First-principles data

intermetallic Sc3IrCu2 (P-3m1) by r2SCAN => 400–700 nm absorption cross section per volume of a sphere in water in the small-particle limit 22 μm²/μm³, 700–1350 nm absorption cross section per volume of a sphere in water in the small-particle limit 8.6 μm²/μm³
Y2AgAuSe4 (P-6m2) by r2SCAN+rVV10 shifted to the HSE06 gap => computed blueshift of the absorption onset from the bandgap 0.94 eV, direct absorption onset at α = 10 μm⁻¹ 3.46 eV, direct optical absorption coefficient α at λ = 589 nm 0.00 per μm, theoretical maximum power conversion efficiency of a 0.5 μm thick solar cell from direct absorption 2.4 %
intermetallic MgTiPt4Zn2 (P4/mmm) by r2SCAN => Ti 3d projected DOS at the Fermi level (states/eV per Ti atom) 0.92, Pt 5d projected DOS at the Fermi level (states/eV per Pt atom) 0.19, Zn 3d projected DOS at the Fermi level (states/eV per Zn atom) 0.005
Tl6MoO12 (R-3) by r2SCAN => average Bader charge of Tl 1.67 e, average Bader charge of Mo 2.88 e, average Bader charge of O -1.08 e